When a Niᵢ center in BiSbTe₃ (space group No. 10) (ordered alloy) is calculated with r²SCAN+rVV10, the Bader charge of the Ni atom (defect charge +2) is 0.44 e and the Bader charge of the Ni atom (defect charge 0) is -0.04 e.